DFT results

Q: What does rev-vdW-DF2 give for Mo(321) with adsorbed B2?
A: The shortest B–Mo bond length between adsorbate and surface is 2.17 Å and the B-B bond length of the adsorbed species is 1.75 Å.